When the SnBr$_{2}$⁻ + Br dissociation channel of electron attachment to an isolated SnBr$_{3}$ molecule is calculated with PBE0-D3(BJ)//ωB97X-D3(BJ) (remark: not checked against measurements), the minimum energy thermochemically required for the reaction at 0 K is -0.19 eV. We ran CCSD(T)//ωB97X-D3(BJ) on the gas-phase dissociative ionization e⁻ + SiH3(OiPr) → SiH3⁺ + OiPr + 2 e⁻ (remark: not checked against measurements) and found that its minimum energy thermochemically required for the reaction at 0 K is 12.90 eV. We ran CCSD(T)//ωB97X-D3(BJ) on the gas-phase dissociative electron attachment e⁻ + ZrH2F2 → ZrHF2⁻ + H (remark: not checked against measurements) and found that its minimum energy thermochemically required for the reaction at 0 K is 2.22 eV. We ran ωB97M-V//ωB97X-D3(BJ) on Cl atom elimination upon electron attachment to isolated GaCl$_{3}$(C$_{2}$H$_{4}$) yielding GaCl$_{2}$(C$_{2}$H$_{4}$)⁻ as fragments held weakly together (remark: not checked against measurements) and found that its minimum energy thermochemically required for the reaction at 0 K is 1.30 eV. When the gas-phase dissociative electron attachment e⁻ + SiF2(NEt2) → SiF(NEt2) + F⁻ is calculated with PBE0-D3(BJ)//ωB97X-D3(BJ) (remark: not checked against measurements), the minimum energy thermochemically required for the reaction at 0 K is 1.28 eV. When the gas-phase dissociative electron attachment e⁻ + NtBu → (CH3)2CN⁻ + CH3 (parent molecule: tert-butylnitrene) is calculated with r²SCAN-D4//ωB97X-D3(BJ) (remark: not checked against measurements), the minimum energy thermochemically required for the reaction at 0 K is 0.25 eV. When the gas-phase ion-pair formation e⁻ + ZrCl(OMe)3 → Zr(OMe)3⁺ + Cl⁻ + e⁻ is calculated with ωB97M-V//ωB97X-D3(BJ) (remark: not checked against measurements), the minimum energy thermochemically required for the reaction at 0 K is 7.49 eV. When the gas-phase dissociative ionization e⁻ + RuBr2(CO) → RuBr2⁺ + CO + 2 e⁻ is calculated with PBE0-D3(BJ)//ωB97X-D3(BJ) (remark: not checked against measurements; a ground state's spin is unsure), the minimum energy thermochemically required for the reaction at 0 K is 10.80 eV. We ran PBE0-D3(BJ)//ωB97X-D3(BJ) on the gas-phase ion-pair formation e⁻ + FeCl(CO)4 → Fe(CO)4⁺ + Cl⁻ + e⁻ (remark: not checked against measurements; a ground state's spin is unsure) and found that its minimum energy thermochemically required for the reaction at 0 K is 6.84 eV. We ran r²SCAN-D4//ωB97X-D3(BJ) on dissociative electron ionisation of isolated Se(NCO)$_{2}$ (products: Se(NCO), NCO⁺, 2 e⁻) (remark: not checked against measurements) and found that its minimum energy thermochemically required for the reaction at 0 K is 14.12 eV. When the gas-phase dissociative electron attachment e⁻ + InMe(NHMe) → InMe + NHMe⁻ is calculated with CCSD(T)//ωB97X-D3(BJ) (remark: not checked against measurements), the minimum energy thermochemically required for the reaction at 0 K is 0.87 eV. When the gas-phase dissociative electron attachment e⁻ + BCl(NEt2) → BCl⁻ + NEt2 is calculated with PBE0-D3(BJ)//ωB97X-D3(BJ) (remark: not checked against measurements), the minimum energy thermochemically required for the reaction at 0 K is 3.73 eV. We ran B2GP-PLYP-D3(BJ)//ωB97X-D3(BJ) on the gas-phase electron-impact dissociative ionization e + AlH(CF$_{3}$) → Al(CF$_{3}$)⁺ + H + 2e (remark: not checked against measurements) and found that its minimum energy thermochemically required for the reaction at 0 K is 10.47 eV. When the reaction SbS$_{2}$(g) + e⁻ → SbS(g) + S⁻(g) is calculated with ωB97M-V//ωB97X-D3(BJ) (remark: not checked against measurements), the minimum energy thermochemically required for the reaction at 0 K is 0.21 eV. When the gas-phase ion-pair formation e⁻ + V(O)Me2 → VMe2⁺ (rearranged) + O⁻ + e⁻ is calculated with B2GP-PLYP-D3(BJ)//ωB97X-D3(BJ) (remark: not checked against measurements), the minimum energy thermochemically required for the reaction at 0 K is 11.88 eV. We ran CCSD(T)//ωB97X-D3(BJ) on the gas-phase dissociative ionization e⁻ + GaMeF → GaMe⁺ + F + 2 e⁻ (remark: not checked against measurements) and found that its minimum energy thermochemically required for the reaction at 0 K is 11.89 eV. We ran B2GP-PLYP-D3(BJ)//ωB97X-D3(BJ) on the gas-phase dissociative ionization e⁻ + W(tBu)Cl5 → W(tBu)Cl4⁺ + Cl + 2 e⁻ (remark: not checked against measurements; a ground state's spin is unsure) and found that its minimum energy thermochemically required for the reaction at 0 K is 9.81 eV. We ran CCSD(T)//ωB97X-D3(BJ) on the reaction RhH(PF$_{3}$)(g) + e⁻ → Rh(PF$_{3}$)(g) + H⁻(g) (remark: not checked against measurements) and found that its minimum energy thermochemically required for the reaction at 0 K is 2.17 eV. When electron-impact cracking of Rh(CO)$_{2}$(NO) gas to Rh(CO)(NO)⁺ + CO + 2e⁻ is calculated with ωB97M-V//ωB97X-D3(BJ) (remark: not checked against measurements; unsure, as CCSD(T) disagrees; the double hybrid and the other functionals disagree), the minimum energy thermochemically required for the reaction at 0 K is 9.16 eV. When electron-impact cracking of As(NH$_{2}$)$_{2}$ gas to As(NH$_{2}$)⁺ + NH$_{2}$ + 2e⁻ is calculated with CCSD(T)//ωB97X-D3(BJ) (remark: not checked against measurements), the minimum energy thermochemically required for the reaction at 0 K is 10.29 eV. When the gas-phase dissociative ionization e⁻ + MoClBr2 → MoBr2⁺ + Cl + 2 e⁻ is calculated with CCSD(T)//ωB97X-D3(BJ) (remark: not checked against measurements), the minimum energy thermochemically required for the reaction at 0 K is 12.32 eV. When the electron-impact fragmentation of MoOBr$_{4}$ gas into the cation MoBr$_{4}$⁺ and the atomic anion O⁻ is calculated with r²SCAN-D4//ωB97X-D3(BJ) (remark: not checked against measurements), the minimum energy thermochemically required for the reaction at 0 K is 11.61 eV. When the gas-phase dissociative electron attachment e⁻ + Rh(PMe3) → Rh⁻ + PMe3 is calculated with CCSD(T)//ωB97X-D3(BJ) (remark: not checked against measurements; an atom's spin-orbit lowering may be too small), the minimum energy thermochemically required for the reaction at 0 K is 1.13 eV. When the gas-phase dissociative electron attachment e⁻ + CF3NF2 → NF2CF2⁻ (rearranged) + F (parent molecule: pentafluoromethylamine) is calculated with r²SCAN-D4//ωB97X-D3(BJ) (remark: not checked against measurements), the minimum energy thermochemically required for the reaction at 0 K is 0.15 eV. When the gas-phase ion-pair formation e⁻ + GeEtCl → GeEt⁺ + Cl⁻ + e⁻ is calculated with CCSD(T)//ωB97X-D3(BJ) (remark: not checked against measurements), the minimum energy thermochemically required for the reaction at 0 K is 7.48 eV. When the electron-impact fragmentation of IrOBr$_{4}$ gas into the cation IrOBr$_{3}$⁺ and the atomic anion Br⁻ is calculated with r²SCAN-D4//ωB97X-D3(BJ) (remark: not checked against measurements), the minimum energy thermochemically required for the reaction at 0 K is 7.04 eV. When the gas-phase ion-pair formation e⁻ + CF2CFCF2 → CF2CFCF⁺ + F⁻ + e⁻ (parent molecule: pentafluoroallyl radical) is calculated with ωB97M-V//ωB97X-D3(BJ) (remark: not checked against measurements), the minimum energy thermochemically required for the reaction at 0 K is 10.07 eV. We ran B2GP-PLYP-D3(BJ)//ωB97X-D3(BJ) on the gas-phase dissociative electron attachment e⁻ + C3H8 → iPr⁻ + H (parent molecule: propane) (remark: not checked against measurements) and found that its minimum energy thermochemically required for the reaction at 0 K is 4.41 eV. We ran B2GP-PLYP-D3(BJ)//ωB97X-D3(BJ) on dissociative electron ionisation of isolated AlH$_{2}$(PH$_{3}$) (products: AlH$_{2}$, PH$_{3}$⁺, 2 e⁻) (remark: not checked against measurements) and found that its minimum energy thermochemically required for the reaction at 0 K is 10.26 eV. We ran r²SCAN-D4//ωB97X-D3(BJ) on the gas-phase electron-impact dissociative ionization e + GeBr$_{2}$I → GeBr$_{2}$⁺ + I + 2e (remark: not checked against measurements) and found that its minimum energy thermochemically required for the reaction at 0 K is 10.58 eV. We ran r²SCAN-D4//ωB97X-D3(BJ) on the gas-phase ion-pair process e⁻ + PH$_{2}$(NCO) → PH$_{2}$⁺ + NCO⁻ + e⁻ (remark: not checked against measurements) and found that its minimum energy thermochemically required for the reaction at 0 K is 10.20 eV. We ran PBE0-D3(BJ)//ωB97X-D3(BJ) on the BH(SiH$_{3}$)⁻ + H dissociation channel of electron attachment to an isolated BH$_{2}$(SiH$_{3}$) molecule (remark: not checked against measurements) and found that its minimum energy thermochemically required for the reaction at 0 K is 3.01 eV.